DFT results

With RPBE//rev-vdW-DF2, we obtain for CCH2CH2CCCHCHC adsorbed on the Ir(111) surface precovered with 3.9 × 10^14 N atoms/cm² (in-plane cell area 1.03 nm²) (remark: the same calculation in rev-vdW-DF2 missed its lab check on clean surfaces) a formation energy (against CH4(g) and H2(g)) of 10.82 eV and a change in adsorption energy from the clean surface (positive if weaker) of 1.37 eV.